Relaxed structures from a DFT study of Cr on Al's site in InAl3As4 (P-43m)

They can include metastable forms and reference structures, such as a clean host or a free molecule. Learned potentials proposed many of the starting structures, and made any amorphous part.

A periodic cell (Al17As24CrIn6, charge +3), relaxed in r2SCAN:
48
Lattice="-5.7807 -5.7807 5.7807 -5.7807 5.7807 5.7807 -5.7807 0 -11.5614" pbc="T T T"
As -7.204 1.617 -7.377
Al -8.643 -2.834 -5.813
In -11.526 -0.001 -5.786
In -5.698 -0.01 -5.775
Al -8.699 2.949 -5.75
As -7.274 -1.491 -4.296
As -10.049 1.5 -4.281
As -13.074 4.26 -4.264
As -10.152 -4.157 -4.173
As -13.021 -1.578 -4.174
Cr -11.568 -2.873 -2.887
Al -8.636 0.024 -2.932
Al -2.889 -0.017 -2.89
Al -11.56 2.888 -2.894
Al -5.789 2.884 -2.866
Al -14.493 0.023 -2.845
As -10.11 -1.579 -1.6
As -7.271 -4.257 -1.528
As -4.263 -1.514 -1.511
As -13.076 1.508 -1.502
As -7.286 1.487 -1.496
As -10.047 4.256 -1.517
Al -8.638 -2.924 0.013
In -11.6 0.004 0.003
In -5.766 -0.017 -0.008
In -0.085 -0.01 -0.016
Al -8.655 2.876 0.007
As -10.053 -4.248 1.515
As -13.068 -1.496 1.519
As -7.284 -1.503 1.489
As -10.029 1.469 1.485
As -4.289 1.521 1.531
As -7.295 4.272 1.508
Al -2.911 -0.02 2.841
Al -5.776 -2.894 2.863
Al -14.432 -0.017 2.942
Al -8.673 -0.036 2.89
Al -11.527 2.883 2.862
Al -5.82 2.881 2.918
As -7.293 -4.242 4.266
As -10.059 -1.508 4.286
As -4.278 -1.502 4.267
As -7.316 1.466 4.299
As -4.296 4.287 4.295
Al -8.709 -2.924 5.766
In -11.573 -0.017 5.779
Al -8.688 2.874 5.778
As -10.061 1.487 7.279

A periodic cell (Al17As24CrIn6, charge +3, atomic moments summing to 2 μB), relaxed in r2SCAN with forces of up to 0.14 eV/Å left:
48
Lattice="-5.7807 -5.7807 5.7807 -5.7807 5.7807 5.7807 -5.7807 0 -11.5614" pbc="T T T"
As -7.294 1.569 -7.338
Al -8.655 -2.861 -5.8
In -11.547 -0.024 -5.769
In -5.724 0.004 -5.789
Al -8.693 2.918 -5.761
As -7.266 -1.475 -4.294
As -10.059 1.513 -4.274
As -13.066 4.273 -4.268
As -10.056 -4.205 -4.212
As -13.064 -1.542 -4.218
Cr -11.568 -2.888 -2.886
Al -14.473 0.004 -2.86
Al -8.656 0.003 -2.919
Al -2.887 -0.01 -2.891
Al -11.563 2.895 -2.89
Al -5.781 2.888 -2.873
As -10.066 -1.543 -1.559
As -7.274 -4.263 -1.511
As -4.251 -1.512 -1.506
As -13.073 1.519 -1.505
As -7.294 1.505 -1.507
As -10.054 4.267 -1.513
Al -8.656 -2.903 -0.006
In -11.581 -0.023 -0.018
In -5.785 -0.026 -0.02
In -0.05 0.004 0.002
Al -8.678 2.881 -0.006
As -10.052 -4.248 1.51
As -13.064 -1.496 1.508
As -7.289 -1.504 1.491
As -10.041 1.482 1.49
As -4.287 1.515 1.516
As -7.304 4.272 1.502
Al -5.785 -2.89 2.871
Al -14.439 -0.026 2.924
Al -8.676 -0.04 2.89
Al -2.903 -0.029 2.86
Al -11.534 2.881 2.877
Al -5.814 2.877 2.903
As -7.292 -4.244 4.271
As -10.055 -1.511 4.287
As -4.282 -1.497 4.275
As -7.311 1.48 4.292
Al -8.688 -2.905 5.783
In -11.554 -0.025 5.791
Al -8.664 2.882 5.793
As -10.053 1.507 7.289
As -10.082 -1.481 10.073

A periodic cell (Al17As24CrIn6, charge +1, atomic moments summing to 2.1 μB), relaxed in r2SCAN:
48
Lattice="-5.7807 -5.7807 5.7807 -5.7807 5.7807 5.7807 -5.7807 0 -11.5614" pbc="T T T"
As -7.292 1.537 -7.312
Al -8.657 -2.859 -5.792
In -11.554 -0.013 -5.774
In -5.742 0.015 -5.801
Al -8.691 2.92 -5.767
As -7.268 -1.484 -4.299
As -10.063 1.504 -4.28
As -10.062 -4.237 -4.239
As -13.075 -1.533 -4.236
Cr -11.568 -2.884 -2.882
Al -14.476 0.017 -2.855
Al -8.648 0.019 -2.925
Al -2.891 -0.006 -2.891
Al -11.565 2.896 -2.89
Al -5.78 2.886 -2.885
As -7.257 -4.279 -1.506
As -10.048 -1.537 -1.544
As -4.27 -1.514 -1.513
As -13.067 1.509 -1.498
As -7.288 1.501 -1.506
As -10.046 4.27 -1.513
Al -8.644 -2.92 0.004
In -11.571 -0.011 -0.012
In -5.785 -0.018 -0.016
In -0.037 0.017 0.017
Al -8.666 2.885 0
As -10.051 -4.269 1.505
As -13.064 -1.5 1.506
As -7.289 -1.505 1.499
As -1.516 -1.506 1.512
As -10.047 1.484 1.489
As -4.308 1.503 1.505
As -7.289 4.27 1.51
Al -5.786 -2.896 2.884
Al -14.434 0 2.917
Al -8.672 -0.012 2.89
Al -2.912 0 2.864
Al -11.549 2.888 2.87
Al -5.799 2.887 2.911
As -7.295 -4.269 4.276
As -10.053 -1.509 4.278
As -4.281 -1.505 4.275
As -7.298 1.484 4.294
As -4.297 4.294 4.298
Al -8.698 -2.919 5.777
In -11.556 -0.017 5.79
Al -8.678 2.885 5.782
As -10.057 1.499 7.287

A periodic cell (Al17As24CrIn6, charge -1, atomic moments summing to 3.2 μB), relaxed in r2SCAN:
48
Lattice="-5.7807 -5.7807 5.7807 -5.7807 5.7807 5.7807 -5.7807 0 -11.5614" pbc="T T T"
As -7.282 -1.466 -10.037
Al -8.685 0.041 -8.642
As -10.035 -1.51 -7.273
As -7.359 1.562 -7.246
In -11.534 -5.73 -5.75
Al -8.608 -2.919 -5.819
In -5.807 0.051 -5.816
Al -8.737 2.862 -5.741
As -9.989 -4.218 -4.312
As -7.256 -1.504 -4.296
As -10.093 1.459 -4.242
Cr -11.566 -2.883 -2.89
Al -8.667 -0.044 -2.873
Al -2.892 -0.004 -2.89
Al -11.563 2.889 -2.891
Al -5.804 2.89 -2.922
As -7.265 -4.27 -1.49
As -9.974 -1.567 -1.461
As -4.27 -1.509 -1.496
As -13.033 1.462 -1.538
As -7.292 1.506 -1.515
As -10.06 4.312 -1.526
In -11.526 -0.063 -0.035
In -5.794 -0.002 -0.003
Al -8.686 2.906 -0.023
Al -8.618 -2.882 0.051
As -10.05 -4.279 1.506
As -13.088 -1.507 1.489
As -10.06 1.504 1.483
As -4.301 1.512 1.492
As -7.292 4.275 1.497
As -7.255 -1.493 1.551
Al -5.765 -2.891 2.922
Al -14.44 0.041 2.861
Al -8.674 0.021 2.891
Al -11.552 2.89 2.884
Al -5.797 2.889 2.899
As -10.089 -1.499 4.23
As -7.296 -4.28 4.277
As -7.287 1.503 4.301
As -4.307 4.274 4.293
Al -8.725 -2.882 5.733
In -5.815 -0.065 5.81
In -11.548 -0.002 5.781
Al -8.66 2.906 5.807
As -7.371 -1.562 7.241
As -10.055 1.506 7.299
Al -8.678 -0.041 8.653

A periodic cell (Al17As24CrIn6, charge -3), relaxed in r2SCAN with forces of up to 0.11 eV/Å left:
48
Lattice="-5.7807 -5.7807 5.7807 -5.7807 5.7807 5.7807 -5.7807 0 -11.5614" pbc="T T T"
As -7.301 -1.462 -10.031
Al -8.709 0.022 -8.614
As -7.355 1.558 -7.278
As -10.064 -1.51 -7.241
Al -8.648 -2.907 -5.761
In -5.837 0.035 -5.813
Al -8.724 2.888 -5.78
In -11.507 -5.726 -5.718
As -7.282 -1.487 -4.261
As -10.087 1.49 -4.259
As -10.048 -4.169 -4.221
As -13.009 -1.632 -4.139
Al -5.78 -2.868 -2.886
Al -14.417 -0.035 -2.909
Al -8.71 -0.023 -2.859
Al -2.903 0.041 -2.883
Al -11.578 2.882 -2.883
Cr -11.596 -3.011 -2.839
As -10.103 -1.623 -1.631
As -7.274 -4.262 -1.501
As -4.286 -1.478 -1.492
As -13.054 1.483 -1.5
As -7.312 1.542 -1.505
As -10.061 4.314 -1.519
In -11.485 -0.08 -0.071
Al -8.686 -2.842 -0.034
In -5.806 0.042 0.004
Al -8.695 2.934 0.004
As -10.061 -4.258 1.485
As -13.079 -1.497 1.477
As -7.297 -1.485 1.517
As -10.08 1.533 1.501
As -4.309 1.521 1.525
As -7.293 4.314 1.505
Al -14.447 0.034 2.84
Al -11.569 -2.868 2.881
Al -5.79 -2.884 2.921
Al -8.675 0.061 2.893
Al -5.806 2.909 2.903
As -7.304 -4.266 4.312
As -10.048 -1.484 4.275
As -7.279 1.53 4.292
As -4.309 4.293 4.278
Al -8.664 -2.846 5.835
In -11.546 0.038 5.784
Al -8.662 2.924 5.794
In -5.864 -0.075 5.864
As -10.043 1.531 7.304

A periodic cell (Al17As24CrIn6, charge -3, atomic moments summing to 3.5 μB), relaxed in r2SCAN:
48
Lattice="-5.7807 -5.7807 5.7807 -5.7807 5.7807 5.7807 -5.7807 0 -11.5614" pbc="T T T"
As -7.288 -1.485 -10.043
Al -8.703 -0.01 -8.621
As -7.349 1.484 -7.284
As -10.068 -1.544 -7.246
Al -8.652 -2.962 -5.761
In -5.825 0.023 -5.817
Al -8.694 2.819 -5.797
In -11.512 -5.755 -5.748
As -10.006 -4.288 -4.266
As -7.275 -1.511 -4.27
As -10.076 1.487 -4.254
Cr -11.574 -2.876 -2.885
Al -5.792 -2.887 -2.885
Al -8.648 0.009 -2.854
Al -2.893 -0.005 -2.889
Al -11.566 2.869 -2.89
As -7.278 -4.292 -1.495
As -9.975 -1.496 -1.501
As -4.276 -1.502 -1.502
As -13.054 1.487 -1.522
As -7.258 1.542 -1.504
As -10.054 4.292 -1.523
Al -8.654 -2.846 -0.001
In -11.511 -0.037 -0.046
In -5.796 -0.017 0.003
Al -8.684 2.916 -0.015
As -10.044 -4.285 1.482
As -13.055 -1.536 1.458
As -7.276 -1.494 1.549
As -10.063 1.522 1.502
As -4.285 1.492 1.498
As -7.292 4.282 1.505
Al -11.555 -2.879 2.845
Al -14.422 -0.008 2.838
Al -5.796 -2.883 2.936
Al -8.674 0.02 2.892
Al -5.775 2.895 2.887
As -10.072 -1.499 4.235
As -7.303 -4.287 4.302
As -7.284 1.525 4.279
As -4.284 4.268 4.267
Al -8.687 -2.847 5.783
In -11.547 -0.019 5.779
In -5.824 -0.033 5.814
Al -8.66 2.916 5.798
As -7.363 -1.489 7.271
As -10.087 1.542 7.287
Al -8.692 0.01 8.633

A periodic cell (Al17As24CrIn6, charge -2, atomic moments summing to 3.7 μB), relaxed in r2SCAN:
48
Lattice="-5.7807 -5.7807 5.7807 -5.7807 5.7807 5.7807 -5.7807 0 -11.5614" pbc="T T T"
As -7.289 -1.488 -10.047
Al -8.691 -0.015 -8.613
As -7.34 1.482 -7.281
As -10.072 -1.541 -7.249
Al -8.66 -2.949 -5.761
In -5.833 0.01 -5.812
Al -8.685 2.832 -5.798
As -10.008 -4.297 -4.277
As -7.283 -1.515 -4.263
As -10.072 1.49 -4.26
Cr -11.571 -2.886 -2.893
Al -5.793 -2.891 -2.881
Al -8.666 -0.001 -2.856
Al -2.892 0.009 -2.889
Al -11.565 2.88 -2.891
As -7.291 -4.285 -1.501
As -9.991 -1.498 -1.497
As -4.282 -1.497 -1.5
As -13.053 1.491 -1.518
As -7.263 1.536 -1.509
As -10.054 4.286 -1.515
Al -8.664 -2.852 0
In -17.287 0.01 0.027
In -11.518 -0.037 -0.042
In -5.791 0.011 0.009
Al -8.678 2.907 -0.008
As -10.05 -4.29 1.482
As -13.054 -1.536 1.467
As -7.279 -1.493 1.537
As -10.069 1.524 1.503
As -4.273 1.497 1.504
As -7.28 4.287 1.5
Al -14.436 -0.015 2.835
Al -11.549 -2.886 2.853
Al -5.8 -2.888 2.929
Al -8.672 0.036 2.891
Al -5.774 2.891 2.882
As -10.065 -1.495 4.242
As -7.297 -4.29 4.303
As -7.278 1.525 4.278
As -4.278 4.263 4.261
Al -8.681 -2.851 5.783
In -11.551 0.009 5.77
In -5.821 -0.036 5.817
Al -8.666 2.908 5.791
As -7.354 -1.489 7.272
As -10.083 1.537 7.29
Al -8.679 0.002 8.637

A periodic cell (Al17As24CrIn6, atomic moments summing to 2.7 μB), relaxed in r2SCAN:
48
Lattice="-5.7807 -5.7807 5.7807 -5.7807 5.7807 5.7807 -5.7807 0 -11.5614" pbc="T T T"
As -7.306 -1.486 -10.033
As -10.071 -1.527 -7.257
As -7.38 1.545 -7.304
In -5.767 0.059 -5.852
Al -8.612 -2.885 -5.794
Al -8.733 2.893 -5.763
In -11.576 -5.723 -5.715
In -11.588 -0.059 -5.726
As -9.968 -4.237 -4.254
As -7.233 -1.472 -4.315
As -10.083 1.488 -4.261
Cr -11.564 -2.922 -2.889
Al -8.63 0.01 -2.919
Al -2.89 0.003 -2.89
Al -11.566 2.898 -2.889
As -9.982 -1.544 -1.562
As -7.238 -4.281 -1.511
As -4.269 -1.511 -1.513
As -13.05 1.49 -1.517
As -7.276 1.514 -1.518
As -10.039 4.291 -1.529
In -11.536 -0.056 -0.061
Al -8.625 -2.902 -0.009
In -5.793 -0.01 -0.015
Al -8.67 2.896 -0.013
As -10.039 -4.27 1.484
As -13.054 -1.521 1.474
As -7.284 -1.5 1.509
As -10.048 1.479 1.469
As -4.324 1.5 1.514
As -7.292 4.273 1.51
Al -11.551 -2.894 2.869
Al -5.801 -2.892 2.909
Al -14.394 -0.004 2.88
Al -8.672 0.001 2.892
Al -2.949 -0.005 2.903
Al -11.537 2.888 2.859
Al -5.809 2.89 2.922
As -7.308 -4.267 4.3
As -10.061 -1.507 4.267
As -7.294 1.48 4.314
As -4.328 4.305 4.315
Al -8.719 -2.899 5.793
In -11.546 -0.011 5.792
Al -8.675 2.896 5.795
As -7.363 -1.539 7.344
As -10.072 1.519 7.3
Al -8.718 0.011 8.698

A periodic cell (Al17As24CrIn6, charge +2, atomic moments summing to 1.5 μB), relaxed in r2SCAN with forces of up to 0.12 eV/Å left:
48
Lattice="-5.7807 -5.7807 5.7807 -5.7807 5.7807 5.7807 -5.7807 0 -11.5614" pbc="T T T"
As -7.285 1.56 -7.336
Al -8.651 -2.855 -5.808
In -11.545 -0.022 -5.765
In -5.721 -0.003 -5.796
Al -8.688 2.921 -5.762
As -7.264 -1.482 -4.303
As -10.057 1.505 -4.283
As -13.069 4.264 -4.269
As -10.059 -4.213 -4.227
As -13.067 -1.543 -4.225
Cr -11.563 -2.893 -2.89
Al -14.476 0.013 -2.863
Al -8.646 0.013 -2.927
Al -2.883 -0.015 -2.896
Al -11.561 2.885 -2.893
Al -5.78 2.885 -2.884
As -10.053 -1.545 -1.562
As -7.269 -4.272 -1.517
As -4.253 -1.521 -1.514
As -13.068 1.506 -1.503
As -7.28 1.496 -1.51
As -10.045 4.261 -1.521
Al -8.644 -2.911 -0.005
In -11.573 -0.022 -0.027
In -5.781 -0.028 -0.021
In -0.048 -0.003 0.002
Al -8.666 2.874 -0.01
As -10.047 -4.258 1.501
As -13.059 -1.5 1.501
As -7.283 -1.509 1.491
As -10.037 1.472 1.484
As -4.286 1.504 1.514
As -7.295 4.262 1.502
Al -5.781 -2.894 2.874
Al -14.433 -0.019 2.914
Al -8.672 -0.04 2.889
Al -2.904 -0.025 2.862
Al -11.538 2.878 2.865
Al -5.806 2.876 2.908
As -7.293 -4.254 4.271
As -10.057 -1.519 4.28
As -4.283 -1.504 4.272
As -7.307 1.472 4.29
As -4.295 4.293 4.293
Al -8.695 -2.91 5.78
In -11.557 -0.024 5.783
Al -8.672 2.872 5.788
As -10.061 1.494 7.284

A periodic cell (Al35As48CrIn12, charge +1, atomic moments summing to 2.1 μB), relaxed in r2SCAN:
96
Lattice="5.7807 11.5614 5.7807 5.7807 5.7807 -11.5614 -5.7807 11.5614 -5.7807" pbc="T T T"
As 1.52 18.878 -15.812
Al -0.001 14.449 -14.45
Al 2.903 17.332 -14.425
As 4.268 13.059 -13.058
As 1.499 15.835 -13.059
As 4.27 24.63 -13.07
In 5.764 5.799 -11.557
In -0.007 11.571 -11.561
Al 2.891 14.453 -11.551
In 0.008 17.357 -11.563
Al 2.906 20.217 -11.549
As -1.51 15.846 -10.065
As 4.282 15.841 -10.061
As 1.507 18.852 -10.05
As 4.283 21.621 -10.059
As 4.295 10.016 -10.01
As 1.51 13.063 -10.049
As 7.291 24.629 -10.044
Cr 5.789 8.646 -8.65
Al 0.003 14.465 -8.67
Al 5.784 14.46 -8.67
Al 2.895 17.336 -8.671
Al 0.003 20.235 -8.666
Al 5.785 20.23 -8.668
Al 2.89 23.11 -8.67
Al 8.672 23.111 -8.667
Al 2.882 11.565 -8.644
As 4.249 7.31 -7.306
As 7.286 10.033 -7.313
As 1.487 10.063 -7.281
As -1.515 13.077 -7.293
As 4.272 13.079 -7.291
As 1.506 15.842 -7.284
As 7.284 15.842 -7.281
As 4.263 18.859 -7.295
As 1.501 21.619 -7.281
As 7.285 21.621 -7.273
As 4.266 24.633 -7.296
Al -2.895 8.673 -5.77
Al 2.87 8.702 -5.765
In -0.006 11.584 -5.775
In 5.766 11.568 -5.789
Al -2.875 14.486 -5.792
Al 2.889 14.458 -5.776
Al 8.668 14.45 -5.786
In 0.011 17.364 -5.784
In 5.769 17.351 -5.791
Al 2.889 20.237 -5.776
Al 8.66 20.215 -5.779
As 1.499 7.288 -4.278
As -1.502 10.063 -4.277
As 4.283 10.059 -4.275
As 1.516 13.07 -4.272
As 7.294 13.056 -4.281
As -1.485 15.841 -4.28
As 4.279 15.842 -4.279
As 10.059 15.836 -4.279
As 1.513 18.856 -4.263
As 7.274 18.852 -4.271
As 4.273 21.626 -4.275
Al 0.001 2.894 -2.895
Al 2.89 5.789 -2.893
Al 0.001 8.676 -2.88
Al 2.893 11.561 -2.887
Al 5.778 14.448 -2.901
Al 0.013 14.453 -2.888
Al -2.874 17.348 -2.916
Al 2.89 17.336 -2.887
Al 8.651 17.326 -2.913
Al -0.001 20.239 -2.888
Al 5.767 20.236 -2.889
Al 2.885 23.123 -2.89
As 1.498 4.283 -1.506
As 4.27 7.293 -1.51
As 1.507 10.059 -1.502
As -1.499 13.074 -1.508
As 4.272 13.074 -1.511
As 1.507 15.838 -1.5
As 7.278 15.837 -1.505
As 4.26 18.859 -1.509
As 1.502 21.629 -1.488
In 0.012 5.786 0.01
Al 2.895 8.676 0
In 0.01 11.569 0.006
In 5.779 11.571 -0.001
Al 2.894 14.453 0.002
Al 8.668 14.451 -0.004
In 0.004 17.349 0
In 5.77 17.351 -0.007
As 1.509 7.294 1.51
As 4.279 10.06 1.505
As 1.514 13.073 1.512
As 7.288 13.073 1.509
As 4.279 15.84 1.502
Al 2.889 11.556 2.891
As 4.27 13.078 4.269

A periodic cell (Al35As48CrIn12, charge -1, atomic moments summing to 3.2 μB), relaxed in r2SCAN:
96
Lattice="5.7807 11.5614 5.7807 5.7807 5.7807 -11.5614 -5.7807 11.5614 -5.7807" pbc="T T T"
Al 0.002 14.479 -14.449
Al 2.901 23.083 -14.423
As 4.257 13.074 -13.064
As 1.496 15.876 -13.066
In 0.003 11.576 -11.57
Al 2.877 14.466 -11.572
In -0.045 17.405 -11.592
In 5.779 23.136 -11.555
In 5.733 11.524 -11.539
Al 2.929 20.236 -11.523
As 4.214 10.004 -10.095
As 1.515 13.074 -10.061
As -1.5 15.848 -10.062
As 4.286 15.826 -10.059
As 7.288 24.644 -10.051
As 7.288 13.027 -10.047
As 1.515 18.84 -10.05
As 7.295 18.839 -10.045
As 4.302 21.622 -10.032
Cr 5.792 8.666 -8.665
Al 2.888 11.518 -8.707
Al 5.783 14.421 -8.672
Al 0.011 14.458 -8.696
Al 2.891 17.324 -8.674
Al 0.004 20.227 -8.675
Al 5.783 20.226 -8.67
Al 2.898 23.123 -8.666
Al 8.665 23.124 -8.671
Al 2.885 5.804 -8.638
As 4.188 7.339 -7.252
As 7.366 10 -7.252
As 1.494 10.054 -7.279
As 4.273 13.029 -7.301
As -1.482 13.07 -7.331
As 1.514 15.822 -7.285
As 7.281 15.823 -7.284
As 4.27 18.841 -7.295
As 10.044 18.847 -7.292
As 1.505 21.619 -7.284
As 7.262 21.621 -7.309
As 4.269 24.649 -7.291
Al 2.888 2.897 -5.772
In 0 5.787 -5.776
Al -2.888 8.677 -5.78
In 5.822 11.514 -5.814
In -0.007 11.569 -5.788
Al -2.848 14.444 -5.818
Al 2.899 14.419 -5.787
Al 8.684 14.462 -5.765
In 0.014 17.343 -5.783
In 5.779 17.337 -5.78
Al 2.895 20.228 -5.784
Al 8.636 20.243 -5.809
Al 2.845 8.657 -5.741
In -5.746 11.627 -5.747
As -1.499 10.057 -4.276
As 4.281 10.053 -4.281
As -4.187 13.123 -4.304
As 1.512 13.054 -4.266
As 7.29 13.061 -4.276
As -1.483 15.836 -4.286
As 4.276 15.819 -4.283
As 10.062 15.874 -4.271
As 1.518 18.849 -4.269
As 7.278 18.846 -4.279
As 4.283 21.617 -4.29
As 1.477 7.28 -4.231
Al -0.002 2.887 -2.885
Al 2.881 5.764 -2.884
Al -0.02 8.668 -2.873
Al 2.894 11.538 -2.886
Al -2.888 11.586 -2.915
Al 0.007 14.447 -2.888
Al 5.782 14.438 -2.889
Al 2.893 17.325 -2.891
Al 0.013 20.236 -2.88
Al 5.782 20.23 -2.891
Al 2.898 23.113 -2.896
As 1.497 4.274 -1.497
As 4.275 7.279 -1.512
As 1.506 10.039 -1.492
As -1.498 13.069 -1.501
As 4.263 13.064 -1.509
As 1.503 15.838 -1.494
As 7.272 15.83 -1.502
As 4.266 18.846 -1.513
As -1.505 18.86 -1.509
As 1.502 21.634 -1.495
Al 2.885 8.64 0.011
In 0.006 11.561 0.001
In 5.776 11.561 0.001
Al 2.89 14.448 0.009
As 4.279 10.04 1.502
As 7.286 13.062 1.509
As 4.274 15.839 1.507
Al 2.897 11.541 2.896

A periodic cell (Al35As48CrIn12, charge -2, atomic moments summing to 3.7 μB), relaxed in r2SCAN:
96
Lattice="5.7807 11.5614 5.7807 5.7807 5.7807 -11.5614 -5.7807 11.5614 -5.7807" pbc="T T T"
Al 0.001 14.462 -14.449
Al 2.903 23.109 -14.41
As 4.261 13.073 -13.071
As 1.497 15.859 -13.07
As 4.266 18.846 -13.073
In 0.012 11.571 -11.57
Al 2.875 14.458 -11.577
In -0.058 17.381 -11.601
Al 2.89 20.266 -11.569
In 5.769 23.135 -11.559
Al 2.894 8.703 -11.546
In 5.725 11.528 -11.526
As 4.224 10.05 -10.053
As 1.501 13.088 -10.059
As 4.281 15.827 -10.065
As 1.508 18.843 -10.074
As -1.508 15.835 -10.048
As 7.292 18.837 -10.042
As 4.289 21.615 -10.045
Al 0.014 8.663 -8.671
Cr 5.788 8.658 -8.664
Al -2.872 11.545 -8.672
Al 2.886 11.543 -8.712
Al 5.783 14.431 -8.673
Al -0.003 14.451 -8.689
Al 2.883 17.332 -8.688
Al -0.001 20.222 -8.689
Al 5.784 20.237 -8.671
Al 2.894 23.122 -8.674
Al 8.667 23.119 -8.667
Al 2.88 5.766 -8.625
As 4.197 7.281 -7.29
As 1.511 10.048 -7.283
As 7.347 10.06 -7.281
As 4.271 13.046 -7.298
As -1.486 13.066 -7.316
As 1.508 15.827 -7.292
As 7.284 15.826 -7.28
As 4.273 18.839 -7.302
As 10.051 18.845 -7.271
As 1.502 21.614 -7.29
As 7.277 21.609 -7.297
As 4.266 24.638 -7.286
Al 2.884 2.888 -5.765
In 0.005 5.783 -5.767
Al 2.881 8.62 -5.78
Al -2.881 8.667 -5.786
In 5.831 11.531 -5.816
In -0.003 11.551 -5.793
Al -2.882 14.401 -5.774
Al 2.897 14.429 -5.791
Al 8.687 14.459 -5.761
In -0.002 17.332 -5.784
In 5.787 17.345 -5.776
Al 2.897 20.224 -5.791
In -5.731 11.595 -5.746
As -1.48 10.029 -4.28
As 4.281 10.047 -4.3
As -4.206 13.055 -4.278
As 1.508 13.057 -4.273
As 7.286 13.075 -4.264
As -1.502 15.833 -4.28
As 4.276 15.824 -4.283
As 10.064 15.856 -4.27
As 1.515 18.84 -4.282
As 7.294 18.837 -4.271
As 4.29 21.609 -4.293
As 1.498 7.273 -4.234
Al 0.001 2.881 -2.87
Al 2.874 5.748 -2.872
Al -0.008 8.648 -2.881
Al 2.891 11.528 -2.903
Al -2.884 11.552 -2.933
Al -0.006 14.443 -2.892
Al 5.772 14.433 -2.883
Al 2.891 17.325 -2.892
Al 0.026 20.237 -2.889
As 1.496 4.261 -1.473
As 4.27 7.281 -1.514
As 1.5 10.041 -1.5
As 4.251 13.055 -1.514
As 1.498 15.834 -1.496
As 7.253 15.806 -1.492
As 4.275 18.836 -1.515
As -1.49 18.881 -1.513
As 1.516 21.615 -1.512
Al 2.883 8.65 0.008
In -0.004 11.568 -0.008
In 5.778 11.563 -0.003
Al 2.886 14.443 0.008
As 1.51 7.262 1.512
As 4.282 10.046 1.502
As 7.286 13.052 1.517
As 4.275 15.829 1.51
As 1.509 18.852 1.505
Al 2.905 11.549 2.906

A periodic cell (Al35As48CrIn12, atomic moments summing to 2.7 μB), relaxed in r2SCAN:
96
Lattice="5.7807 11.5614 5.7807 5.7807 5.7807 -11.5614 -5.7807 11.5614 -5.7807" pbc="T T T"
Al 2.885 11.56 -14.444
Al -0.002 14.47 -14.447
As 1.502 15.857 -13.06
As 4.274 13.055 -13.048
In -0.011 11.587 -11.565
Al 2.888 14.461 -11.56
In -0.023 17.408 -11.607
In 5.794 5.849 -11.51
In 5.765 11.53 -11.512
Al 2.945 20.231 -11.54
As 1.49 13.096 -10.056
As 4.291 15.842 -10.067
As -1.507 15.871 -10.078
As 1.512 18.858 -10.067
As 4.19 10.023 -10.043
As 4.301 21.631 -10.045
As 7.293 24.647 -10.041
Cr 5.787 8.718 -8.676
Al -2.892 11.571 -8.666
Al 2.85 11.569 -8.68
Al 5.786 14.447 -8.675
Al -0.006 14.486 -8.683
Al 2.893 17.339 -8.688
Al 8.68 17.339 -8.657
Al 5.784 20.236 -8.67
Al 2.893 23.122 -8.674
As 4.217 7.331 -7.344
As 7.376 10.016 -7.293
As 1.477 10.07 -7.286
As -1.509 13.091 -7.299
As 4.27 13.06 -7.307
As 1.512 15.847 -7.29
As 7.279 15.841 -7.283
As 4.258 18.86 -7.304
As 10.047 18.867 -7.275
As 1.501 21.627 -7.287
As 7.26 21.632 -7.292
As 4.258 24.652 -7.295
Al 2.881 2.903 -5.777
Al -2.892 8.684 -5.77
Al 2.863 8.683 -5.787
In 5.797 11.527 -5.838
In -0.011 11.584 -5.778
Al 2.895 14.445 -5.791
Al -2.865 14.468 -5.771
Al 8.672 14.461 -5.778
In 5.759 17.349 -5.795
In 0.022 17.37 -5.788
Al 2.891 20.244 -5.782
Al 8.618 20.237 -5.792
As 1.505 7.28 -4.272
As -1.486 10.049 -4.271
As 4.283 10.056 -4.301
As 1.517 13.07 -4.275
As 7.285 13.052 -4.295
As 4.271 15.834 -4.286
As -1.468 15.853 -4.284
As 10.057 15.858 -4.276
As 7.255 18.85 -4.28
As 1.519 18.868 -4.262
As 4.271 21.636 -4.281
As -4.207 13.101 -4.215
Al -0.001 2.9 -2.879
Al 2.888 5.781 -2.883
Al 0.008 8.657 -2.879
Al 5.785 8.679 -2.902
Al 2.894 11.546 -2.9
Al -2.85 11.552 -2.875
Al 5.771 14.438 -2.906
Al 0.022 14.458 -2.889
Al -2.848 17.343 -2.886
Al 2.892 17.338 -2.89
Al 8.633 17.337 -2.9
Al 5.762 20.241 -2.891
Al 0.015 20.26 -2.877
As 1.501 4.28 -1.485
As 4.278 7.298 -1.517
As 1.516 10.045 -1.502
As -1.476 13.072 -1.503
As 4.261 13.07 -1.518
As 1.508 15.848 -1.494
As 7.262 15.83 -1.51
As -1.494 18.875 -1.505
As 4.257 18.86 -1.509
As 1.502 21.656 -1.473
Al 2.898 8.664 0.007
In 0.029 11.567 0.004
In 5.778 11.576 -0.003
Al 2.894 14.455 0.005
In 0.007 17.363 0.005
In 5.767 17.351 -0.003
As 1.518 7.274 1.517
As 4.283 10.064 1.507
As 1.522 13.073 1.522
As 7.283 13.078 1.514
As 4.274 15.843 1.51
